Simulation summary

| crystal | symmetry | system | method | remark | result |
|---|---|---|---|---|---|
| amorphous Ga-Zn oxide (Ga:Zn = 2:1) | - | Ga atom (bonded to 5 O; 3.29 Å from the defect) at interstitial H (charge -1; as a hydroxyl; nearest metals Ga at 2.5 Å, Ga at 2.7 Å, Ga at 3.1 Å, Ga at 3.3 Å and Ga at 3.3 Å) | HSE06 on r2SCAN geometries | such values missed their lab check; a learned potential made the glass; metals trap two of the electrons; includes a lasting rearrangement of the glass | ⁷¹Ga NMR quadrupolar coupling parameter C_Q -12.2 MHz |
| zinc oxide | - | pair made of a zinc vacancy defect and zinc-site indium (Vac$_\text{Zn}$–In$_\text{Zn}$), net spin 2 μB at charge +1 and 1 μB at charge 0 | DD-r2SCAN | - | E(+/0) - E$_{VBM}$ 0.96 eV; E$_{CBM}$ - E(+/0) 2.39 eV |
| V | Im-3m | F trapped at a vacancy | RPBE on rescaled r2SCAN geometries | not checked against measurements; run without spin, though r2SCAN would give the crystal moments | common logarithm of the vacancy content per matrix atom that puts half of the F in F–vacancy complexes at 100 °C -19.3; common logarithm of the vacancy content per matrix atom that puts half of the F in F–vacancy complexes at 400 °C -10.9; common logarithm of the vacancy content per matrix atom that puts half of the F in F–vacancy complexes at 800 °C -7.0 |
| amorphous SiO$_{2}$ surface at a coverage of 4.1 OH per nm² | - | intact adsorbed MoCl5, coverage 0.69 per nm² | r2SCAN on r2SCAN+rVV10 geometries | one small patch, and a learned potential made the glass; the surface is metastable, as it has a lower form | adsorbate-induced vacuum level shift relative to the adsorbate-free surface 0.15 eV |
| zinc-blende GaAs | F-43m | Ga on As's site next to a vacancy of As, charge 0, spin 1/2, about C1 symmetry, nucleus: As with 4 Ga at 2.45 to 2.47 Å, 4.21 Å from the atom with the most spin | DD-PBE0 on HSE06 geometries | - | Voronoi spin population of the atom 0.024 electrons |
| a-In–Ga–Zn–O with cation ratio In:Ga:Zn = 1:2:1 | - | Ga atom (bonded to 5 O; to 4 O without the defect; 3.60 Å from the defect) at an O vacancy holding two H (charge 0; as two H on metals; the missing O was bonded to 2 Ga and 1 Zn; nearest metals Ga at 1.7 Å, Zn at 2.6 Å, Ga at 2.6 Å, Ga at 3.1 Å and Ga at 3.1 Å) | r2SCAN | not checked against measurements; a learned potential made the glass; includes a lasting rearrangement of the glass; with the core hole its sign may differ | initial-state gallium 1s core-electron binding energy minus its mean value in the film without defects 0.04 eV; ΔE$_{B}$(Ga 1s, initial state) with respect to the same site in the defect-free cell -0.27 eV |
| step from cyclo[CCH$_{2}$CH$_{2}$CCHCH$_{2}$CHCH]* and O* (initial state) to cyclo[CCCH$_{2}$CH$_{2}$CCHCH$_{2}$CH]* and OH* (final state) on the Ir(100) facet | - | - | optB88-vdW//rev-vdW-DF2 | the same calculation in rev-vdW-DF2 missed its lab check | activation energy E$_{a}$ (reference: reactants adsorbed separately) 0.80 eV |
| ruthenium monosilicide | #221 | iodine hopping between interstitial positions, at rest I takes a site of Si and pushes that atom out, under 1 bar of I2, as if the solution stayed dilute and no compound formed | PBEsol + harmonic transition-state theory on rescaled r2SCAN geometries and vibrations | not checked against measurements; the small cell strains the interstitial, raising its energy; the small cell strains the saddle, raising its energy; one saddle of the network is mostly a move of host atoms, with an assumed prefactor | base-10 logarithm of the permeability in atoms per meter per second at 100 °C -164.1; base-10 logarithm of the permeability in atoms per meter per second at 400 °C -83.2; base-10 logarithm of the permeability in atoms per meter per second at 800 °C -45.7 |